When KICl2 (potassium iododichloride) in #58 is calculated with r2SCAN+rVV10, the magnetization M is 0.00 μ_B/atom.
We ran GGA-PBEsol on SrCd4Al in Cmmm and found that its magnetization M is 0.00 μ_B/atom.
We ran r²SCAN on Pt2B in #194 and found that its magnetization M is 0.00 μ_B/atom.
When OsTa in #221 is calculated with r²SCAN, the magnetization M is 0.00 μ_B/atom.
When InCsF3 in #225 is calculated with r2SCAN+rVV10, the magnetization M is 0.00 μ_B/atom.
We ran r2SCAN+rVV10 on NiLaGe in #198 and found that its magnetization M is 0.00 μ_B/atom.
When GaZn3Li2 in #194 is calculated with r²SCAN, the magnetization M is 0.00 μ_B/atom.
When MgPd2Sn in P63/mmc is calculated with r²SCAN, the magnetization M is 0.00 μ_B/atom.
We ran vdW-DF-cx on rock-salt silver monobromide and found that its magnetization M is 0.00 μ_B/atom.
We ran r2SCAN+rVV10 on V2O5 in C2/c and found that its magnetization M is 0.00 μ_B/atom.
When K3TlF4 in Pm-3m is calculated with r²SCAN, the magnetization M is 0.00 μ_B/atom.
We ran r²SCAN on NaMg4(AsO4)3 in I-42d and found that its magnetization M is 0.00 μ_B/atom.
We ran r2SCAN+rVV10 on CsNbBr6 (caesium hexabromoniobate(V)) in #216 and found that its magnetization M is 0.00 μ_B/atom.
We ran r2SCAN+rVV10 on La2GeSiTe in R3m and found that its magnetization M is 0.00 μ_B/atom.
We ran r²SCAN on Pb3V2O8 (lead(II) orthovanadate) in #15 and found that its magnetization M is 0.00 μ_B/atom.
When MoV2O8 in #59 is calculated with r²SCAN, the magnetization M is 0.00 μ_B/atom.
When In2Nb2Li in #139 is calculated with GGA-PBEsol, the magnetization M is 0.00 μ_B/atom.
When Rh3Ca2Ba2H12 in #69 is calculated with GGA-PBEsol, the magnetization M is 0.00 μ_B/atom.
We ran r²SCAN on AuSnSb in P63/mmc and found that its magnetization M is 0.00 μ_B/atom.
When AuAg3I4 in #215 is calculated with r2SCAN+rVV10, the magnetization M is 0.00 μ_B/atom.
When Co2LiAs2 in #139 is calculated with r²SCAN, the magnetization M is 0.00 μ_B/atom.
We ran r²SCAN on AlCu3Li2 in #166 and found that its magnetization M is 0.00 μ_B/atom.
When Nb3TeI7 in P3m1 is calculated with r2SCAN+rVV10, the magnetization M is 0.00 μ_B/atom.
We ran r2SCAN+rVV10 on Pb(N3)Br in Pnma and found that its magnetization M is 0.00 μ_B/atom.
When SrNi2Ge in R-3m is calculated with r²SCAN, the magnetization M is 0.00 μ_B/atom.
When ThAsPo3 in #129 is calculated with r2SCAN+rVV10, the magnetization M is 0.00 μ_B/atom.
We ran r²SCAN on Ni3V in #194 and found that its magnetization M is 0.00 μ_B/atom.
We ran r²SCAN on rock-salt strontium monoxide in #225 and found that its magnetization M is 0.00 μ_B/atom.
We ran GGA-PBEsol on YSb2O6 in #162 and found that its magnetization M is 0.00 μ_B/atom.
When CsBF4 in I41/amd is calculated with r²SCAN, the magnetization M is 0.00 μ_B/atom.
When Os4ReW2SiB2 in #127 is calculated with r²SCAN, the magnetization M is 0.00 μ_B/atom.
We ran r²SCAN on BaSbS2I in #63 and found that its magnetization M is 0.00 μ_B/atom.